| Formula | Case | Theory | Remark | r(Ru–H) for the bond formed, product structure [angstrom] |
|---|---|---|---|---|
| methylated amorphous SiO2 (a model of SiOCH), with 2.8 Si-CH3 and 1.4 OH per nm², carrying the product of O-H* + Ru(cymene)(chd) → O-Ru(cymene)(chd·H)* | reaction Ru(cymene)(chd·H)* + H2 → RuH(cymene)* + chd·H2, 1.45 nm² cell | r2SCAN+rVV10 | one patch of a glass that a learned potential made; the slab may have a lower form | 1.62 |